{"formula": "Zr3NbAl12", "sg": "P4mm, #99", "case": "zinc incorporated on the aluminum sublattice (site 2 of 8), substitution level 1/24", "xc": "r2SCAN+D3(BJ)-ATM", "density of electronic states g(E) within roughly 0.4 eV on either side of the Fermi level [states/eV per atom]": 0.270}
{"formula": "rock-salt HfC", "sg": "Fm-3m, #225", "case": "nickel incorporated on the hafnium sublattice, substitution level 1/16", "xc": "DFT-PBEsol", "density of electronic states g(E) within roughly 0.4 eV on either side of the Fermi level [states/eV per atom]": 0.203}